First-principles data

hydrogen-free silicon oxycarbide glass with 9 atomic percent carbon (simulated as Si<sub>42</sub>C<sub>10</sub>O<sub>64</sub>), one CH4 molecule by transition-state theory on r²SCAN on r²SCAN+rVV10 geometries (remark: not checked against measurements; the glass is a bond-switching model; uncertain by an order of magnitude or more; a real film may be far more permeable) => log10 P (P in mol m⁻¹ s⁻¹ Pa⁻¹, dilute gas, 200 °C, median of 5 cells) -32.0, log10 P (P in mol m⁻¹ s⁻¹ Pa⁻¹, dilute gas, 400 °C, median of 5 cells) -27.0, log10 P (P in mol m⁻¹ s⁻¹ Pa⁻¹, dilute gas, 900 °C, median of 5 cells) -21.9
methyl-terminated OSG (SiCOH) with Me/Si ≈ 0.33 (Si<sub>30</sub>C<sub>10</sub>O<sub>55</sub>H<sub>30</sub> cell), one Cl2 molecule, bottleneck of one cell, d(center–nearest atom) = 1.52 Å in the unperturbed host, guest–host d<sub>min</sub> = 2.46 Å for Cl···H by transition-state theory on r²SCAN+rVV10 (remark: not checked against measurements; the glass is a bond-switching model; a lower path may be missing; uncertain by an order of magnitude or more; a real film may be far more permeable) => log_10 of the 200 °C dilute-gas permeability through that cell, expressed in mol s⁻¹ m⁻¹ Pa⁻¹ -20.8, log_10 of the 400 °C dilute-gas permeability through that cell, expressed in mol s⁻¹ m⁻¹ Pa⁻¹ -19.2
amorphous SiO2 of ordinary density, built by bond switching, one H2O molecule, at one cell's bottleneck, in a ring of 8 Si and 8 O atoms, centred 2.4 Å from the nearest atom of the undisturbed glass, closest contact H to O 1.85 Å by transition-state theory on r²SCAN+rVV10 (remark: not checked against measurements; the glass is a bond-switching model; may hold only below about 10^4 Pa; uncertain by an order of magnitude or more; a real film may be far more permeable) => log_10 of the 25 °C dilute-gas permeability through that cell, expressed in mol s⁻¹ m⁻¹ Pa⁻¹ -16.1
BPSG with an atomic ratio B:P:Si = 3:2:14 (modeled as Si<sub>28</sub>B<sub>6</sub>P<sub>4</sub>O<sub>75</sub>), one triplet O2 molecule, at one cell's bottleneck, in a ring of 5 Si, 1 B, 1 P and 7 O atoms, centred 1.99 Å from the nearest atom of the undisturbed glass, closest contact O to O 2.50 Å by transition-state theory on r²SCAN+rVV10 (remark: not checked against measurements; the glass is a bond-switching model; the search can miss sites where the gas takes an electron or reacts; uncertain by an order of magnitude or more; a real film may be far more permeable) => log_10 of the 25 °C dilute-gas permeability through that cell, expressed in mol s⁻¹ m⁻¹ Pa⁻¹ -23.6, log_10 of the 200 °C dilute-gas permeability through that cell, expressed in mol s⁻¹ m⁻¹ Pa⁻¹ -20.4, log_10 of the 400 °C dilute-gas permeability through that cell, expressed in mol s⁻¹ m⁻¹ Pa⁻¹ -18.7, log_10 of the 900 °C dilute-gas permeability through that cell, expressed in mol s⁻¹ m⁻¹ Pa⁻¹ -16.9
amorphous porous organosilicate (SiCOH) with a 2:3 molar ratio of methyl groups to silicon (Si<sub>27</sub>C<sub>18</sub>O<sub>45</sub>H<sub>54</sub> structural model), one He atom by transition-state theory on r²SCAN+rVV10 (remark: not checked against measurements; the glass is a bond-switching model; may be far too high, as there is hardly a barrier; uncertain by an order of magnitude or more; a real film may be far more permeable; in some cells the top is approximate, as no saddle converged) => log10 P (P in mol m⁻¹ s⁻¹ Pa⁻¹, dilute gas, 25 °C, median of 5 cells) -11.9, log10 P (P in mol m⁻¹ s⁻¹ Pa⁻¹, dilute gas, 200 °C, median of 5 cells) -11.8, log10 P (P in mol m⁻¹ s⁻¹ Pa⁻¹, dilute gas, 400 °C, median of 5 cells) -11.8
Si<sub>28</sub>B<sub>24</sub>N<sub>54</sub>C<sub>8</sub>H<sub>10</sub> model of amorphous SiBCN with 8 at.% hydrogen, one CH4 molecule, bottleneck of one supercell, Si7B2N9 ring, centered 1.58 Å from the nearest atom of the pristine host, shortest guest–host distance 1.57 Å for H···H by transition-state theory on r²SCAN+rVV10 (remark: not checked against measurements; the glass is a bond-switching model; may hold only below about 10^5 Pa; for the intact gas, which may also react with the glass; uncertain by an order of magnitude or more; a real film may be far more permeable) => log_10 of the 25 °C dilute-gas permeability through that cell, expressed in mol s⁻¹ m⁻¹ Pa⁻¹ -29.5
amorphous SiN:H containing 20 at.% hydrogen (modeled as Si<sub>44</sub>N<sub>62</sub>H<sub>26</sub>), one HF molecule by transition-state theory on rev-vdW-DF2 on r²SCAN+rVV10 geometries (remark: not checked against measurements; the glass is a bond-switching model; for the intact gas, which may also react with the glass; may be too low, as a cell with no path isn't counted; uncertain by an order of magnitude or more; a real film may be far more permeable; in some cells one of the path's saddles is unconfirmed, so the barrier may be too low) => log10 P (P in mol m⁻¹ s⁻¹ Pa⁻¹, dilute gas, 200 °C, median of 3 cells) -19.1, log10 P (P in mol m⁻¹ s⁻¹ Pa⁻¹, dilute gas, 400 °C, median of 3 cells) -18.1
amorphous SiO<sub>2</sub> with one OH group per six Si atoms (Si<sub>36</sub>O<sub>75</sub>H<sub>6</sub> model), one NH3 molecule, bottleneck of one cell, d(center–nearest atom) = 0.6 Å in the unperturbed host, guest–host d<sub>min</sub> = 2.01 Å for H···O by transition-state theory on r²SCAN+rVV10 (remark: not checked against measurements; the glass is a bond-switching model; may hold only below about 10^-1 Pa; what the saddle joins is unconfirmed; the barrier is only a lower bound for its path; a lower path may be missing; uncertain by an order of magnitude or more; a real film may be far more permeable) => log_10 of the 25 °C dilute-gas permeability through that cell, expressed in mol s⁻¹ m⁻¹ Pa⁻¹ -26.1
AlN glass, one Kr atom by transition-state theory on rev-vdW-DF2 on r²SCAN+rVV10 geometries (remark: not checked against measurements; a learned potential made the glass; uncertain by an order of magnitude or more; a real film may be far more permeable; in some cells a lower path may be missing, or the gas only turns or shifts at the saddle) => log10 P (P in mol m⁻¹ s⁻¹ Pa⁻¹, dilute gas, 25 °C, median of 5 cells) -158.7, log10 P (P in mol m⁻¹ s⁻¹ Pa⁻¹, dilute gas, 200 °C, median of 5 cells) -105.5, log10 P (P in mol m⁻¹ s⁻¹ Pa⁻¹, dilute gas, 400 °C, median of 5 cells) -78.5
bridged organosilica glass (SiCOH) with 25% CH<sub>2</sub> and 75% O bridges (simulated as Si<sub>32</sub>C<sub>16</sub>O<sub>48</sub>H<sub>32</sub>), one He atom, bottleneck of one cell, d(center–nearest atom) = 1.88 Å in the unperturbed host, guest–host d<sub>min</sub> = 2.03 Å for He···H by transition-state theory on r²SCAN+rVV10 (remark: not checked against measurements; the glass is a bond-switching model; uncertain by an order of magnitude or more; a real film may be far more permeable) => log_10 of the 25 °C dilute-gas permeability through that cell, expressed in mol s⁻¹ m⁻¹ Pa⁻¹ -14.3, log_10 of the 200 °C dilute-gas permeability through that cell, expressed in mol s⁻¹ m⁻¹ Pa⁻¹ -13.7, log_10 of the 400 °C dilute-gas permeability through that cell, expressed in mol s⁻¹ m⁻¹ Pa⁻¹ -13.4
hydrogenated amorphous silicon carbide (SiC:H) with 42% H (modelled as Si40C44H60), one CO2 molecule by transition-state theory on r²SCAN on r²SCAN+rVV10 geometries (remark: not checked against measurements; the glass is a bond-switching model; for the intact gas, which may also react with the glass; uncertain by an order of magnitude or more; a real film may be far more permeable; in some cells the barrier is only a lower bound for its path) => log10 P (P in mol m⁻¹ s⁻¹ Pa⁻¹, dilute gas, 25 °C, median of 5 cells) -52.0, log10 P (P in mol m⁻¹ s⁻¹ Pa⁻¹, dilute gas, 200 °C, median of 5 cells) -38.7, log10 P (P in mol m⁻¹ s⁻¹ Pa⁻¹, dilute gas, 400 °C, median of 5 cells) -31.9
Si<sub>32</sub>P<sub>4</sub>O<sub>74</sub> model of phosphosilicate glass with one phosphorus atom per eight silicon atoms, one Ar atom by transition-state theory on r²SCAN on r²SCAN+rVV10 geometries (remark: not checked against measurements; the glass is a bond-switching model; uncertain by an order of magnitude or more; a real film may be far more permeable) => log10 P (P in mol m⁻¹ s⁻¹ Pa⁻¹, dilute gas, 25 °C, median of 5 cells) -35.9, log10 P (P in mol m⁻¹ s⁻¹ Pa⁻¹, dilute gas, 200 °C, median of 5 cells) -27.9, log10 P (P in mol m⁻¹ s⁻¹ Pa⁻¹, dilute gas, 400 °C, median of 5 cells) -23.7, log10 P (P in mol m⁻¹ s⁻¹ Pa⁻¹, dilute gas, 900 °C, median of 5 cells) -19.6